Simulation summary

We ran r2SCAN on the random-alloy phase of CaRu0.75Sn0.25O3 [Pnma] and found that its site-averaged size of the atomic-sphere spin moment on ruthenium is 1.13 μ_B and its site-averaged size of the atomic-sphere spin moment on oxygen is 0.12 μ_B. When O replacing As paired with Be replacing Al in cubic aluminum arsenide is calculated with HSE06 (remark: shallow levels aren't counted), the charge state with the lowest formation energy at every EF in the gap is 0 e. When Ge replacing As in monoclinic As14Ba3 [P21/c] (Wyckoff position 4e at (0.29, 0.5, 0.19)) is calculated with HSE06, the ε(+/−) − Ev is 0.48 eV and the Ec − ε(+/−) is 1.28 eV. We ran r2SCAN on a (010)-oriented surface of monoclinic BaRh2Si9 [C2/c] (a half-occupied layer of Si termination above Ba) and found that its work function φ is 4.61 eV. We ran HSE06 on Zr vacancy in HfZrO4 [Pc] (an ordered alloy) (remark: the host may rearrange around v_Zr(-1); v_Zr can rearrange into a lower defect) and found that its M_tot (q = -1) is 1 μ_B. We ran r2SCAN with HSE06 band edges on F on O's site in Ba8Al10O5(BO3)12 [P-1] (site 2i at 0.06 0.29 0.87) and found that its ε(+/−) − Ev is 4.69 eV and its Ec − ε(+/−) is 1.56 eV. We ran r2SCAN with HSE06 band edges on Ti replacing Ta in M'-lutetium tantalate [P2/c] and found that its acceptor ionization energy (0/−) is 1.17 eV, its Ec − ε(0/−) is 4.58 eV, its ε(−/2−) − Ev is 5.32 eV and its Ec − ε(−/2−) is 0.44 eV. We ran r2SCAN with HSE06 band edges on a N-on-B antisite defect in monoclinic Al7BN8 [Cm] and found that its ε(−/2−) − Ev is 3.65 eV and its Ec − ε(−/2−) is 1.44 eV. We ran HSE06 on P replacing Si in stannite copper zinc silicon sulfide [I-42m] and found that its ε(+/0) − Ev is 1.70 eV, its donor ionization energy (+/0) is 0.84 eV, its acceptor ionization energy (0/−) is 1.88 eV and its Ec − ε(0/−) is 0.66 eV. When a (110)-oriented surface of normal spinel magnesium aluminate (a half-occupied layer of Al termination above O) is calculated with r2SCAN, the energy of filled surface states above the top of the valence band is 0.48 eV, the unoccupied surface-state depth (Ec − Ess) is 1.39 eV and the directionally averaged tensile surface stress is -0.1 N/m. We ran r2SCAN on Br_i diffusion in zinc-blende ZnS (singly negative) (remark: this method missed its lab check) and found that its three-dimensional diffusion barrier is 0.39 eV. When a Si vacancy paired with Ti replacing Hf in tetragonal hafnium silicate (HfSiO4) [I41/amd] is calculated with HSE06 (remark: Ti_Hf–v_Si(-4) may not be converged; the host may rearrange around Ti_Hf–v_Si(-5); Ti_Hf–v_Si(-5) may not be converged; Ti_Hf–v_Si can rearrange into a lower defect), the ε(4−/5−) − Ev is 5.87 eV and the Ec − ε(4−/5−) is 1.37 eV.